Computed values

| formula | case | functional | result |
|---|---|---|---|
| reactant complex of the gas-phase insertion MoHCp(CO)3 + SiCl2 → Mo(SiHCl2)Cp(CO)3 | 2S+1 = 1 | ωB97X-D3(BJ) | entropy at 298 K and 1 bar relative to the separated reactants -170.8 J/(mol K); total Hirshfeld charge on the first reactant's atoms 0.19 e |
| the product complex of the gas-phase ligand exchange PtH2(CH3)Cp + AlH3 → PtH3Cp + AlH2(CH3) | singlet | ωB97X-D3(BJ) | entropy at 298 K and 1 bar relative to the separated reactants -136.4 J/(mol K); Pt-Al distance (additional bond between the two reactants) 2.77 Å; Pt-Al Mayer bond order (additional bond between the two reactants) 0.33; total Hirshfeld charge on the first reactant's atoms 0.16 e |